Mo(CO)2(NO) adsorbed on Mo(110)
functional: rev-vdW-DF2
remark: some starts fell apart, so it may be short-lived
shortest bond from adsorbate Mo to surface Mo: 2.58 Å
shortest bond from adsorbate C to surface Mo: 2.05 Å
shortest bond from adsorbate O to surface Mo: 2.09 Å
shortest bond from adsorbate N to surface Mo: 2.01 Å
longest Mo-C bond length within the adsorbate: 2.39 Å
longest C-O bond length within the adsorbate: 1.31 Å